Zr3Ir2RhGa3 [P-62m] / r²SCAN / formation energy: -0.9 eV/atom
Y<sub>3</sub>Fe<sub>4</sub>Ga<sub>4</sub> [I-43m, No. 217], (0 0 1)-oriented surface, slab thickness = 7.3 Å / PBEsol / nearest-neighbor distance averaged over all atoms: 2.489 Å / extent of the slab's atomic coordinates along the surface normal: 6.479 Å / shortest interatomic distance d<sub>min</sub>: 2.214 Å
SrPd<sub>4</sub>Ag [F-43m, No. 216], Zr dopant on a Sr site, sublattice concentration 1/4 / HSE06 / density of states within about 0.4 eV of the Fermi energy: 0.520 states/eV per atom
ordered Cd<sub>0.5</sub>Zn<sub>0.5</sub>Se [I-42d, No. 122], neutral Cd on the Zn site, simulation box of 32 atoms / HSE06 / mean radial displacement of the defect's first coordination shell (positive outward): 0.146 Å / largest atomic shift in the host crystal: 0.148 Å